Calculated properties

Q: What does band alignment in G0W0 (on r2SCAN's bands) give for BaGeB₂O₆(101) (I4/m) (remark: the crystal distorts in a learned potential)?
A: The G0W0 ionization potential of the most stable surface is 8.98 eV and the G0W0 electron affinity of the most stable surface is 1.73 eV.

Task: estimate the G0W0 from r2SCAN, with the vacuum from r2SCAN result for the (0001) facet of calcium tantalum oxide (Ca₄Ta₂O₉) (P3̄c1).
Answer: G0W0 ionization potential of the most stable surface 5.24 eV and G0W0 electron affinity of the most stable surface -1.81 eV

Task: estimate the band alignment in G0W0 (on r2SCAN's bands) result for the (010) surface of RbKLi2O2 (Pcca).
Answer: G0W0 ionization potential of the most stable surface 3.17 eV and E_vac − E_CBM (G_0W_0) -1.99 eV

Task: estimate the G0W0 from r2SCAN, with the vacuum from r2SCAN result for corundum-type Mg₄Ta₂O₉(0001) (remark: about 1.7 eV more on a face of like energy).
Answer: G0W0 ionization potential of the most stable surface 7.16 eV and G0W0 electron affinity of the most stable surface 0.22 eV

Q: What does band alignment in G0W0 (on r2SCAN's bands) give for the (111) facet of rubidium yttrium fluoride (RbY₃F₁₀) (Fm3̄m)?
A: The G0W0 ionization potential of the most stable surface is 11.31 eV and the G0W0 electron affinity of the most stable surface is 0.05 eV.

Q: What does band alignment in G0W0 (on r2SCAN's bands) give for NaGeSi₂BO₈(001) (P1̄)?
A: The G0W0 ionization potential of the most stable surface is 10.48 eV and the E_vac − E_CBM (G_0W_0) is 2.31 eV.

Q: What does band alignment in G0W0 (on r2SCAN's bands) give for the (001) facet of rubidium calcium hafnium oxide (Rb₂CaHfO₄) (Pbcm)?
A: The G0W0 ionization potential of the most stable surface is 2.81 eV and the E_vac − E_CBM (G_0W_0) is -3.68 eV.

Q: What does G0W0 from r2SCAN, with the vacuum from r2SCAN give for the (001) facet of strontium hafnium oxide (SrHfO₃) (Pnma) (remark: from the mean of two faces 1.7 eV apart; about 1.9 eV more on a face of like energy)?
A: The G0W0 ionization potential of the most stable surface is 6.45 eV and the G0W0 electron affinity of the most stable surface is -0.10 eV.

Task: estimate the band alignment in G0W0 (on r2SCAN's bands) result for the (001) facet of rubidium lithium oxide (RbLiO) (P4/nmm).
Answer: G0W0 ionization potential of the most stable surface 2.71 eV and E_vac − E_CBM (G_0W_0) -1.76 eV

Task: estimate the G0W0 from r2SCAN, with the vacuum from r2SCAN result for LiBa₃TeF₅(104) (P4/nmm).
Answer: G0W0 ionization potential of the most stable surface 5.28 eV and E_vac − E_CBM (G_0W_0) 0.67 eV

Task: estimate the band alignment in G0W0 (on r2SCAN's bands) result for the (101̄0) facet of sodium aluminum hydride (Na₃Al₂H₉) (P6₃/m) (remark: about 1.6 eV more on a face of like energy).
Answer: G0W0 ionization potential of the most stable surface 6.13 eV and G0W0 electron affinity of the most stable surface 0.57 eV

Task: estimate the band alignment in G0W0 (on r2SCAN's bands) result for MgCO₃(101̄1) (R32) (remark: from the mean of two faces 0.4 eV apart).
Answer: G0W0 ionization potential of the most stable surface 9.69 eV and G0W0 electron affinity of the most stable surface 0.59 eV